DFT results

| Compound | Method | Result |
|---|---|---|
| monoclinic Y2MoO6 (100) on a cubic AlP (100) substrate | r2SCAN+rVV10 with HSE06 band edges | valence-band edge of Y2MoO6 above that of AlP -1.58 eV; conduction-band edge of Y2MoO6 above that of AlP -0.51 eV |
| trigonal BaMg2P2 (10-11) on a tetragonal AlInAs2 (100) [zincblende (110)] substrate | r2SCAN+rVV10 with HSE06 band edges | valence-band edge of BaMg2P2 above that of AlInAs2 -0.35 eV; conduction-band edge of BaMg2P2 above that of AlInAs2 0.01 eV |
| hexagonal CdS (10-10) on an orthorhombic perovskite BaTiO3 (100) substrate | r2SCAN+rVV10 with HSE06 band edges | valence-band edge of CdS above that of BaTiO3 1.61 eV; conduction-band edge of CdS above that of BaTiO3 0.29 eV |
| orthorhombic InGaN2 (010) [wurtzite (10-10)] on a rhombohedral YOF (0001) substrate | r2SCAN+rVV10 with HSE06 band edges | valence-band edge of InGaN2 above that of YOF 1.99 eV; conduction-band edge of InGaN2 above that of YOF -3.08 eV |